Formula  Symmetry  Theory  Remark  Energy of mixing from Cd3S2Te and Cd3S2Se in the C2/m structure [meV/atom]
monoclinic Cd<sub>6</sub>S<sub>4</sub>TeSe  #8  LAK  doubtful: it includes the strain energy of another functional's geometry  6.492